Simulation summary

wet-etch step in which aqueous H₃O⁺ hydrolyzes the Si-C bond of a Si(OH)₃-CH₂SiH₃ cluster representing SiC or SiCO, 2 extra explicit H2O, [etchant] = 1 M, dissociative mechanism
functional: DLPNO-CCSD(T)/CBS//B3LYP-D4 plus ωB97M-V/SMD solvation
remark: this method missed its lab check; the change with temperature is unreliable; probably too high, as the hydronium must stay beside the bond
log10 of the per-bond transition state theory rate in s⁻¹ at 80 °C in 1 M etchant: -11.6
log10 of the per-bond transition state theory rate in s⁻¹ at 160 °C in 1 M etchant: -8.7

α-PbO2-type TiO2 with 1 Y for Ti and 1 Sb for Ti in 8 formula units, lowest arrangement found, stress-free, space group C2
functional: r2SCAN+rVV10
remark: not checked against measurements; the α-PbO2-type cell's phonons weren't tested
min. lattice const.: 4.663 Å
length of the second-longest cell vector: 4.992 Å
length of the longest cell axis: 5.567 Å
formula-unit volume: 32.40 Å³
largest deviation of an atom from its ideal position: 0.34 Å

surface product of WCl₅ + N-H* → N-WCl₄* + HCl on a-Si₃N₄ with 4.3 NH₂ and 4.3 NH sites per square nanometer, H2 adsorbed, lateral cell area: 1.16 nm²
functional: ωB97M-V//r2SCAN+rVV10
remark: not checked against measurements; one patch of a glass that a learned potential made; the slab has a lower form
energy change on adsorption of the intact molecule (negative if bound): -0.09 eV

amorphous SiO2 with 2.1 OSiMe3 and 2.1 OH per nm², surface Si atom (bonded to O and 2 C, and to O of the adsorbate; 1.2 Å below the adsorbate-free surface's top heavy atom) beside reacted HCOOH (turned into C2H5O2 (with CH3 from the slab, on Si)), coverage 0.69 per nm²
functional: r2SCAN ΔSCF on r2SCAN+rVV10 geometries
remark: its lab check passed, but had no case like this; one small patch, and a learned potential made the glass; the surface is metastable, as it has a lower form; other products may be lower
binding energy Eb of the silicon 2p3/2 level with respect to the vacuum level of the surface without adsorbates (calibrated to one measured line): 106.27 eV
binding energy offset of the silicon 2p3/2 photoemission peak from the substrate's own peak: -2.11 eV
Si 2p3/2 BE shift from the substrate line (initial-state part only): -1.95 eV
Si 2p3/2 final-state shift vs. the substrate line: -0.16 eV

HfO₂ with an amorphous structure, reaction Hf-O + CH3OH → Hf-OCH3 + H-O of one molecule with one Hf-O bond, one site picked for a low TS, d(Hf–O) = 2.4 Å, CN(attacked Hf) = 6 O, CN(leaving O) = 4 Hf, ∠Hf–O–Hf = 88°, 122°, 132° to the bond
functional: r2SCAN+rVV10
remark: this method missed its lab check on reaction energies; a learned potential made the glass; other bonds change too; the search is unsure in glasses with a metal; the attacked bond doesn't fully break
reaction energy relative to the gas-phase molecule and the pristine glass (negative = exothermic): 0.49 eV

abstraction NiCl₂(g) + CH₃(g) → NiCl(g) + CH₃Cl(g)
functional: transition-state theory with Eckart tunneling on PBE0-D3(BJ)//ωB97X-D3(BJ)
remark: not checked against measurements; overstated, as the saddle lies below the reactants
log₁₀ of the second-order rate constant (cm³ molecule⁻¹ s⁻¹) in the infinite-pressure limit at 100 °C: -10.8
log₁₀ of the second-order rate constant (cm³ molecule⁻¹ s⁻¹) in the infinite-pressure limit at 200 °C: -10.5
log₁₀ of the second-order rate constant (cm³ molecule⁻¹ s⁻¹) in the infinite-pressure limit at 300 °C: -10.5
log₁₀ of the second-order rate constant (cm³ molecule⁻¹ s⁻¹) in the infinite-pressure limit at 400 °C: -10.6

amorphous indium zinc oxide with an atomic In:Zn ratio of 1:3, Zn atom (bonded to 5 O at 1.95 to 2.45 Å), quenched sample no. 2, free of defects
functional: LAK on r2SCAN geometries
remark: such values missed their lab check; a learned potential made the glass
C_Q (e²qQ/h) of ⁶⁷Zn: -22.3 MHz

an adlayer of atomic B on Mo(110), 1.12 nm² cell
functional: r2SCAN+rVV10//rev-vdW-DF2
adsorbate formation energy averaged over the layer, 0.9 nm⁻², with chemical potentials set by BH₃(g) and H₂(g): -1.07 eV
adsorbate formation energy averaged over the layer, 5.3 nm⁻², with chemical potentials set by BH₃(g) and H₂(g): -1.49 eV
adsorbate formation energy averaged over the layer, 10.7 nm⁻², with chemical potentials set by BH₃(g) and H₂(g): -1.51 eV
adsorbate formation energy averaged over the layer, 22.3 nm⁻², with chemical potentials set by BH₃(g) and H₂(g): -1.43 eV
adsorbate formation energy averaged over the layer, 23.2 nm⁻², with chemical potentials set by BH₃(g) and H₂(g): -1.43 eV